Crystal; Space group; System; Theory; Remark; Result
SiO2 on (001) silicon (model 3); -; "Si atom (bonded to 1 H at 1.51 Å and 3 Si at 2.35 Å; bonded to the added H; 5.0 Å into the Si from the interface) at a Si vacancy with added 3 H (charge -1; 3.3 Å into the Si from the interface) in a stack"; PBEsol ΔSCF on HSE06 geometries; "atoms' shifts narrowly missed their lab check; one small model of the interface; the frozen core made Si's shifts 12% too large in test molecules"; "Si 2p core-level shift relative to the mean binding energy inside defect-free Si -0.44 eV; Si 2p core-level shift in the initial-state approximation, relative to the average for atoms inside the silicon in the absence of the defect -0.53 eV; final-state component of the Si 2p CLS (vs. defect-free Si interior average) 0.09 eV"
SiO2/4H-SiC(11-20); -; "Si atom (bonded to 1 O at 1.82 Å and 3 C at 1.85 to 1.86 Å; 1.9 Å from the defect's centre; 2.3 Å into the 4H-SiC from the interface) at a C vacancy (charge 0; 2.2 Å into the 4H-SiC from the interface) in a stack"; PBEsol ΔSCF on HSE06 geometries; "atoms' shifts narrowly missed their lab check; one small model of the interface; atoms move off their sites; the frozen core made Si's shifts 12% too large in test molecules"; "Si 2p core-level shift relative to the same atom in the defect-free structure 0.99 eV; ΔEB^initial(Si 2p) vs. the same atom without the defect 0.92 eV; final-state contribution to the Si 2p core-level shift relative to the same atom without the defect 0.07 eV"
4H-SiC; P63mc, hexagonal; boron substitutional on carbon paired with a boron substitutional on carbon (BC–BC), 4H polytype, charge 0, on the C site with 4 Si at 1.89 Å, atom: Si with 2 C at 1.84 to 1.85 Å and 2 B at 1.97 to 1.98 Å, 2.0 Å from the defect; PBEsol ΔSCF on r2SCAN geometries; "such values missed their lab check; the frozen core may make Si's shifts 10 to 20% too large; less sure, as charge may have moved towards the hole"; "Si 2p XPS chemical shift vs. the equivalent site in the defect-free crystal -0.71 eV; Si 2p core-level binding energy shift relative to the average over Si sites in the perfect crystal -0.69 eV"